Calculated properties

Q: What does r2SCAN give for an Ir dopant on a Si site (Ir(Si)) in cobalt disilicide (CoSi2) (space group Fm-3m) (remark: not checked against measurements)?
A: The solution energy (against bulk Ir and bulk Si) is 0.74 eV.

Q: What does ωB97M-V//ωB97X-D3(BJ) give for the gas-phase dissociation Ru(vtms)(CO)4⁺ → Ru(CO)4⁺ + SiMe3(vinyl) (vtms: vinyltrimethylsilane) (remark: not checked against measurements; far from the other functionals)?
A: The dissociation energy at 0 K is 1.31 eV.

Task: estimate the HSE06 ΔSCF on r2SCAN geometries result for an O atom (neighbours Ga at 1.88 Å (which has 4 O), In at 2.05 Å (5 O), In at 2.14 Å (3 O); 2.66 Å from the defect) at an O vacancy with one H 2.3 Å away (charge -1; as H on metal; the missing O was bonded to 3 In; the metals nearest to the vacant site are In at 1.5 Å, In at 1.9 Å, In at 2.3 Å, In at 3.1 Å and In at 3.5 Å) in amorphous In-Ga-Zn oxide (In:Ga:Zn = 10:1:1) (remark: not checked against measurements; a learned potential made the glass; it may ionize in a larger cell; metals trap two of the electrons, and in HSE06 such forms are almost never as stable as charge +1; without the cell's charged background, about 0.2 eV higher per unit of positive charge).
Answer: core-level O 1s binding-energy shift (relative to its element's mean in the defect-free film) 0.60 eV

Task: estimate the r2SCAN+rVV10 result for wurtzite GaN with 16.7% Li and 16.7% Ta on the cation sublattice (fully relaxed, single Ga32Li8Ta8N48 SQS).
Answer: effective coordination number of Ga 3.8, mean bond length of Ga 1.938 Å, effective coordination number of Li 3.7, mean bond length of Li 2.031 Å, effective coordination number of Ta 3.9 and mean bond length of Ta 1.949 Å